transition-state theory on r²SCAN+rVV10 gives an individual vanadium atom on otherwise adsorbate-free NiSi(010) (Pnma indexing, smallest lattice constant b) (remark: this method missed its lab check on barriers; the adatom is metastable, as it's lower once it enters or rearranges the surface; probably depends on the cell's size; functionals disagree on its spin; the thin slab distorts; the surface is metastable, as it has a lower form) a per-path rate constant for hopping in the lowest-barrier direction at 25 °C of 9e-11 s⁻¹, a per-path rate constant for hopping in the lowest-barrier direction at 100 °C of 3.5e-06 s⁻¹, a per-path rate constant for hopping in the lowest-barrier direction at 250 °C of 0.61 s⁻¹ and a per-path rate constant for hopping in the lowest-barrier direction at 400 °C of 490 s⁻¹.
transition-state theory on RPBE with r²SCAN+rVV10's prefactor gives an individual Mn adatom on Cu(110) at +3% (tensile) in-plane biaxial strain (remark: not checked against measurements; the adatom is metastable, as it's lower once it enters or rearranges the surface; only a scale, as the barrier is under 3 kT) a per-path rate constant for hopping in the lowest-barrier direction at 250 °C of 1.3e+11 s⁻¹ and a per-path rate constant for hopping in the lowest-barrier direction at 400 °C of 2.4e+11 s⁻¹.
transition-state theory on RPBE with r²SCAN+rVV10's prefactor gives a single Al adatom on Os(0001) (remark: the same calculation in r2SCAN+rVV10 missed its lab check on barriers) a per-path rate constant for hopping in the lowest-barrier direction at 25 °C of 5.1e+08 s⁻¹, a per-path rate constant for hopping in the lowest-barrier direction at 100 °C of 3.1e+09 s⁻¹, a per-path rate constant for hopping in the lowest-barrier direction at 250 °C of 2.5e+10 s⁻¹ and a per-path rate constant for hopping in the lowest-barrier direction at 400 °C of 7.8e+10 s⁻¹.
transition-state theory on PBEsol predicts that one Co adatom on a diamond(111) surface whose top C atoms each carry one H (remark: the same calculation in r2SCAN+rVV10 missed its lab check on barriers; it has partly or wholly broken a bond of the surface; the prefactor is assumed, and may be tenfold off) has a per-path rate constant for hopping in the lowest-barrier direction at 25 °C of 0.19 s⁻¹, a per-path rate constant for hopping in the lowest-barrier direction at 100 °C of 130 s⁻¹, a per-path rate constant for hopping in the lowest-barrier direction at 250 °C of 220000 s⁻¹ and a per-path rate constant for hopping in the lowest-barrier direction at 400 °C of 1.5e+07 s⁻¹.
transition-state theory on r²SCAN+rVV10 with rev-vdW-DF2's prefactor gives a single Mg atom adsorbed on the pristine β-Mo₂N(001) surface (remark: this method missed its lab check on barriers; the slab's magnetism may be an artefact) a per-path rate constant for hopping in the lowest-barrier direction at 25 °C of 250000 s⁻¹, a per-path rate constant for hopping in the lowest-barrier direction at 100 °C of 7.4e+06 s⁻¹, a per-path rate constant for hopping in the lowest-barrier direction at 250 °C of 3.6e+08 s⁻¹ and a per-path rate constant for hopping in the lowest-barrier direction at 400 °C of 3e+09 s⁻¹.
transition-state theory on r²SCAN+rVV10 gives a single Bi adatom on Ru(0001) (remark: this method missed its lab check on barriers) a per-path rate constant for hopping in the lowest-barrier direction at 25 °C of 9.8e+09 s⁻¹ and a per-path rate constant for hopping in the lowest-barrier direction at 100 °C of 2.5e+10 s⁻¹.
transition-state theory on r²SCAN+rVV10 predicts that a single Na adatom on bare TaC(100) (remark: this method missed its lab check on barriers; the program warned about an electronic state; only a scale, as the barrier is under 3 kT) has a per-path rate constant for hopping in the lowest-barrier direction at 250 °C of 8.6e+10 s⁻¹ and a per-path rate constant for hopping in the lowest-barrier direction at 400 °C of 1.6e+11 s⁻¹.
transition-state theory on RPBE predicts that an individual Pt atom on the (100) surface of Ni (remark: the same calculation in r2SCAN+rVV10 missed its lab check on barriers) has a per-path rate constant for hopping in the lowest-barrier direction at 25 °C of 0.00078 s⁻¹, a per-path rate constant for hopping in the lowest-barrier direction at 100 °C of 1.0 s⁻¹, a per-path rate constant for hopping in the lowest-barrier direction at 250 °C of 3500 s⁻¹ and a per-path rate constant for hopping in the lowest-barrier direction at 400 °C of 320000 s⁻¹.
transition-state theory on r²SCAN+rVV10 gives an individual Bi atom on the (0001) surface of Mg (remark: this method missed its lab check on barriers) a per-path rate constant for hopping in the lowest-barrier direction at 25 °C of 4e+10 s⁻¹.
transition-state theory on r²SCAN+rVV10 predicts that a single Mg adatom on bare TiN(100) (remark: this method missed its lab check on barriers; the program warned about an electronic state) has a per-path rate constant for hopping in the lowest-barrier direction at 25 °C of 2.4e+07 s⁻¹, a per-path rate constant for hopping in the lowest-barrier direction at 100 °C of 3e+08 s⁻¹, a per-path rate constant for hopping in the lowest-barrier direction at 250 °C of 5.6e+09 s⁻¹ and a per-path rate constant for hopping in the lowest-barrier direction at 400 °C of 2.8e+10 s⁻¹.
transition-state theory on r²SCAN+rVV10 with RPBE's prefactor predicts that an individual Ag adatom on Co(0001) at +1.5% (tensile) in-plane biaxial strain (remark: not checked against measurements; only a scale, as the barrier is under 3 kT) has a per-path rate constant for hopping in the lowest-barrier direction at 25 °C of 1.6e+11 s⁻¹, a per-path rate constant for hopping in the lowest-barrier direction at 100 °C of 2.3e+11 s⁻¹, a per-path rate constant for hopping in the lowest-barrier direction at 250 °C of 3.5e+11 s⁻¹ and a per-path rate constant for hopping in the lowest-barrier direction at 400 °C of 4.4e+11 s⁻¹.
transition-state theory on r²SCAN+rVV10 predicts that a single S adatom on Pt(100) (remark: this method missed its lab check on barriers) has a per-path rate constant for hopping in the lowest-barrier direction at 25 °C of 0.00065 s⁻¹, a per-path rate constant for hopping in the lowest-barrier direction at 100 °C of 0.97 s⁻¹, a per-path rate constant for hopping in the lowest-barrier direction at 250 °C of 4000 s⁻¹ and a per-path rate constant for hopping in the lowest-barrier direction at 400 °C of 410000 s⁻¹.
transition-state theory on r²SCAN+rVV10 predicts that a single Ti adatom on Ir(111) under 3% of biaxial compression (remark: not checked against measurements) has a per-path rate constant for hopping in the lowest-barrier direction at 25 °C of 4.3e+06 s⁻¹, a per-path rate constant for hopping in the lowest-barrier direction at 100 °C of 6.6e+07 s⁻¹, a per-path rate constant for hopping in the lowest-barrier direction at 250 °C of 1.5e+09 s⁻¹ and a per-path rate constant for hopping in the lowest-barrier direction at 400 °C of 8.4e+09 s⁻¹.
transition-state theory on HSE06//r²SCAN+rVV10 with r²SCAN+rVV10's prefactor predicts that an isolated Ag adatom on a 1T-HfS₂ monolayer (remark: the same calculation in r2SCAN+rVV10 missed its lab check on barriers; the program warned about an electronic state; may depend on the cell and k-mesh) has a per-path rate constant for hopping in the lowest-barrier direction at 25 °C of 7.4e+09 s⁻¹ and a per-path rate constant for hopping in the lowest-barrier direction at 100 °C of 2.1e+10 s⁻¹.
transition-state theory on PBEsol gives one Mo adatom on the Ti(0001) surface biaxially compressed by 3% (remark: not checked against measurements; a lower route may have been missed; probably depends on the cell's size; the program warned about an electronic state; functionals disagree on its spin; the clean slab's structure differs between functionals; the prefactor is assumed, and may be tenfold off) a per-path rate constant for hopping in the lowest-barrier direction at 25 °C of 1.3e+08 s⁻¹, a per-path rate constant for hopping in the lowest-barrier direction at 100 °C of 1.5e+09 s⁻¹, a per-path rate constant for hopping in the lowest-barrier direction at 250 °C of 2.4e+10 s⁻¹ and a per-path rate constant for hopping in the lowest-barrier direction at 400 °C of 1.2e+11 s⁻¹.
transition-state theory on PBEsol with r²SCAN+rVV10's prefactor predicts that one Na atom adsorbed on clean p(2×2)-reconstructed Ge(100) with asymmetric dimers (remark: the same calculation in r2SCAN+rVV10 missed its lab check on barriers; it lies within the top layers, so is no ordinary adatom) has a per-path rate constant for hopping in the lowest-barrier direction at 25 °C of 5.5e+10 s⁻¹.
transition-state theory on r²SCAN+rVV10 predicts that an individual Na atom on the (100) surface of Rh (remark: this method missed its lab check on barriers; the program warned about an electronic state) has a per-path rate constant for hopping in the lowest-barrier direction at 25 °C of 2.5e+10 s⁻¹ and a per-path rate constant for hopping in the lowest-barrier direction at 100 °C of 6.1e+10 s⁻¹.
transition-state theory on rev-vdW-DF2 with r²SCAN+rVV10's prefactor gives a single Na adatom on monolayer WSe2 (remark: the same calculation in r2SCAN+rVV10 missed its lab check on barriers; only a scale, as the barrier is under 3 kT) a per-path rate constant for hopping in the lowest-barrier direction at 25 °C of 4.2e+11 s⁻¹, a per-path rate constant for hopping in the lowest-barrier direction at 100 °C of 6.1e+11 s⁻¹, a per-path rate constant for hopping in the lowest-barrier direction at 250 °C of 9.2e+11 s⁻¹ and a per-path rate constant for hopping in the lowest-barrier direction at 400 °C of 1.2e+12 s⁻¹.
transition-state theory on r²SCAN+rVV10 gives an individual Ir adatom on Al(111) at +3% (tensile) in-plane biaxial strain (remark: not checked against measurements; the adatom is metastable, as it's lower once it enters or rearranges the surface; it's partly embedded in the top layer; the prefactor is assumed, and may be tenfold off) a per-path rate constant for hopping in the lowest-barrier direction at 25 °C of 2500 s⁻¹, a per-path rate constant for hopping in the lowest-barrier direction at 100 °C of 240000 s⁻¹, a per-path rate constant for hopping in the lowest-barrier direction at 250 °C of 4.8e+07 s⁻¹ and a per-path rate constant for hopping in the lowest-barrier direction at 400 °C of 9.6e+08 s⁻¹.
transition-state theory on r²SCAN+rVV10 with PBEsol's prefactor gives an individual Au atom on the (0001) surface of Zr (remark: this method missed its lab check on barriers; the slab's magnetism may be an artefact; only a scale, as the barrier is under 3 kT) a per-path rate constant for hopping in the lowest-barrier direction at 400 °C of 1.1e+11 s⁻¹.
transition-state theory on RPBE with r²SCAN+rVV10's prefactor predicts that an individual Zn atom on the (111) surface of Ag (remark: the same calculation in r2SCAN+rVV10 missed its lab check on barriers; only a scale, as the barrier is under 3 kT) has a per-path rate constant for hopping in the lowest-barrier direction at 25 °C of 3.4e+11 s⁻¹, a per-path rate constant for hopping in the lowest-barrier direction at 100 °C of 4.6e+11 s⁻¹, a per-path rate constant for hopping in the lowest-barrier direction at 250 °C of 6.4e+11 s⁻¹ and a per-path rate constant for hopping in the lowest-barrier direction at 400 °C of 7.8e+11 s⁻¹.
transition-state theory on r²SCAN+rVV10 gives a single adatom of W on Mo(110) with one quarter of its top-layer sites taken by Ga (remark: not checked against measurements; the added element's arrangement is assumed) a per-path rate constant for hopping in the lowest-barrier direction at 25 °C of 2.8e-14 s⁻¹, a per-path rate constant for hopping in the lowest-barrier direction at 100 °C of 4.2e-09 s⁻¹, a per-path rate constant for hopping in the lowest-barrier direction at 250 °C of 0.0033 s⁻¹ and a per-path rate constant for hopping in the lowest-barrier direction at 400 °C of 6.1 s⁻¹.
transition-state theory on PBEsol gives a lone H ad-atom on V(110) (remark: the same calculation in r2SCAN+rVV10 missed its lab check on barriers) a per-path rate constant for hopping in the lowest-barrier direction at 25 °C of 2.5e+08 s⁻¹, a per-path rate constant for hopping in the lowest-barrier direction at 100 °C of 2.3e+09 s⁻¹, a per-path rate constant for hopping in the lowest-barrier direction at 250 °C of 3e+10 s⁻¹ and a per-path rate constant for hopping in the lowest-barrier direction at 400 °C of 1.3e+11 s⁻¹.
transition-state theory on HSE06//r²SCAN+rVV10 with r²SCAN+rVV10's prefactor gives an adsorbed Ga monomer on Si(100)-(2×1) with one Cl at each end of every surface dimer (remark: the same calculation in r2SCAN+rVV10 missed its lab check on barriers; may depend on the cell and k-mesh) a per-path rate constant for hopping in the lowest-barrier direction at 25 °C of 5.4e+07 s⁻¹, a per-path rate constant for hopping in the lowest-barrier direction at 100 °C of 3.8e+08 s⁻¹, a per-path rate constant for hopping in the lowest-barrier direction at 250 °C of 3.6e+09 s⁻¹ and a per-path rate constant for hopping in the lowest-barrier direction at 400 °C of 1.2e+10 s⁻¹.
transition-state theory on rev-vdW-DF2 with r²SCAN+rVV10's prefactor gives a single Nb adatom on clean AlN(101̄0) (remark: the same calculation in r2SCAN+rVV10 missed its lab check on barriers; assumes that the spin changes freely along the path; functionals disagree on its spin) a per-path rate constant for hopping in the lowest-barrier direction at 25 °C of 3.3 s⁻¹, a per-path rate constant for hopping in the lowest-barrier direction at 100 °C of 840 s⁻¹, a per-path rate constant for hopping in the lowest-barrier direction at 250 °C of 470000 s⁻¹ and a per-path rate constant for hopping in the lowest-barrier direction at 400 °C of 1.6e+07 s⁻¹.
transition-state theory on r²SCAN+rVV10 gives a single Au adatom on clean GaAs(110) (remark: this method missed its lab check on barriers) a per-path rate constant for hopping in the lowest-barrier direction at 25 °C of 4.8e+09 s⁻¹, a per-path rate constant for hopping in the lowest-barrier direction at 100 °C of 1.5e+10 s⁻¹ and a per-path rate constant for hopping in the lowest-barrier direction at 250 °C of 5.2e+10 s⁻¹.
transition-state theory on r²SCAN+rVV10 predicts that an isolated Ge adatom on a 1T-PtSe₂ monolayer (remark: this method missed its lab check on barriers; the program warned about an electronic state) has a per-path rate constant for hopping in the lowest-barrier direction at 25 °C of 8.9 s⁻¹, a per-path rate constant for hopping in the lowest-barrier direction at 100 °C of 2100 s⁻¹, a per-path rate constant for hopping in the lowest-barrier direction at 250 °C of 1.1e+06 s⁻¹ and a per-path rate constant for hopping in the lowest-barrier direction at 400 °C of 3.3e+07 s⁻¹.
transition-state theory on PBEsol with r²SCAN+rVV10's prefactor predicts that one Ni adatom on the W(110) surface biaxially compressed by 3% (remark: not checked against measurements) has a per-path rate constant for hopping in the lowest-barrier direction at 25 °C of 3200 s⁻¹, a per-path rate constant for hopping in the lowest-barrier direction at 100 °C of 170000 s⁻¹, a per-path rate constant for hopping in the lowest-barrier direction at 250 °C of 1.7e+07 s⁻¹ and a per-path rate constant for hopping in the lowest-barrier direction at 400 °C of 2.1e+08 s⁻¹.
transition-state theory on PBEsol with r²SCAN+rVV10's prefactor predicts that an individual Rh atom on the (110) surface of Nb (remark: the same calculation in r2SCAN+rVV10 missed its lab check on barriers) has a per-path rate constant for hopping in the lowest-barrier direction at 25 °C of 3300 s⁻¹, a per-path rate constant for hopping in the lowest-barrier direction at 100 °C of 180000 s⁻¹, a per-path rate constant for hopping in the lowest-barrier direction at 250 °C of 1.7e+07 s⁻¹ and a per-path rate constant for hopping in the lowest-barrier direction at 400 °C of 2.1e+08 s⁻¹.
transition-state theory on PBEsol gives an isolated Bi adatom on a 1T-SnS₂ monolayer (remark: the same calculation in r2SCAN+rVV10 missed its lab check on barriers; the prefactor is assumed, and may be tenfold off) a per-path rate constant for hopping in the lowest-barrier direction at 25 °C of 9000 s⁻¹, a per-path rate constant for hopping in the lowest-barrier direction at 100 °C of 670000 s⁻¹, a per-path rate constant for hopping in the lowest-barrier direction at 250 °C of 1e+08 s⁻¹ and a per-path rate constant for hopping in the lowest-barrier direction at 400 °C of 1.7e+09 s⁻¹.
transition-state theory on HSE06//r²SCAN+rVV10 with r²SCAN+rVV10's prefactor gives a single Ta adatom on monolayer h-BN under 1.5% of biaxial tension (remark: the same calculation in r2SCAN+rVV10 missed its lab check on barriers; functionals disagree on its spin) a per-path rate constant for hopping in the lowest-barrier direction at 25 °C of 1.3e+08 s⁻¹, a per-path rate constant for hopping in the lowest-barrier direction at 100 °C of 6.7e+08 s⁻¹, a per-path rate constant for hopping in the lowest-barrier direction at 250 °C of 4.3e+09 s⁻¹ and a per-path rate constant for hopping in the lowest-barrier direction at 400 °C of 1.2e+10 s⁻¹.
transition-state theory on RPBE predicts that a single Ta adatom on Au(111) (remark: the same calculation in r2SCAN+rVV10 missed its lab check on barriers; the adatom is metastable, as it's lower once it enters or rearranges the surface; the prefactor is assumed, and may be tenfold off; only a scale, as the barrier is under 3 kT) has a per-path rate constant for hopping in the lowest-barrier direction at 25 °C of 1.5e+12 s⁻¹, a per-path rate constant for hopping in the lowest-barrier direction at 100 °C of 2.5e+12 s⁻¹, a per-path rate constant for hopping in the lowest-barrier direction at 250 °C of 4.9e+12 s⁻¹ and a per-path rate constant for hopping in the lowest-barrier direction at 400 °C of 7.5e+12 s⁻¹.